[DFT-HSE06] TaRhAgCu (F-43m), in the unit cell of TaRhCoCu: electronic density of states near the Fermi level (within about 0.2 eV) = 0.675 states/eV per atom, ⟨vF⟩ = 3.386 10⁵ m/s